First-principles data

AgHg2InSe2S2 (space group Pc)
functional: PET-OMat-S (machine-learned potential)
bulk modulus K: 46 GPa

MgHg4Se2Te3 (space group I-4m2)
functional: SG4
bulk modulus K: 43 GPa

K4Ca4AsP3 (space group P-1)
functional: PET-OMat-S (machine-learned potential)
bulk modulus K: 23 GPa

Al4BP5 (space group I-4m2)
functional: PBEsol
bulk modulus K: 96 GPa

quaternary Heusler CrFeCoGe
functional: r2SCAN
bulk modulus K: 201 GPa

B2 PtAl (space group Pm-3m)
functional: r2SCAN
bulk modulus K: 206 GPa

Ru2CoNiAl4 (space group P4mm), in the Ru2PtNiAl4 lattice
functional: r2SCAN
bulk modulus K: 155 GPa

Cd2Pb3S3Se2 (space group R-3m)
functional: PET-OMat-S (machine-learned potential)
bulk modulus K: 55 GPa

Ti3Pd4 (space group I4/mmm)
functional: r2SCAN
remark: doubtful: the cell is unstable against strain in DFT
bulk modulus K: 162 GPa

Au3Sn4 (space group C2/m)
functional: PET-OMAD-S (machine-learned potential)
bulk modulus K: 79 GPa

BaYCu2Sn2 (space group P-3m1)
functional: PET-MAD-S 1.6 (machine-learned potential)
bulk modulus K: 54 GPa

MnCo7 (space group I4/mmm)
functional: PET-OMat-S (machine-learned potential)
bulk modulus K: 169 GPa

VNiBi (space group P63/mmc)
functional: r2SCAN
remark: not the ground state; doubtful
bulk modulus K: 101 GPa

Heusler NbNi2Sn
functional: N12
bulk modulus K: 184 GPa

BiMoN3 (space group Ama2)
functional: PET-OMAD-S (machine-learned potential)
bulk modulus K: 94 GPa

TaRu2P2 (space group P-3m1)
functional: SevenNet-l3i5 (machine-learned potential)
bulk modulus K: 220 GPa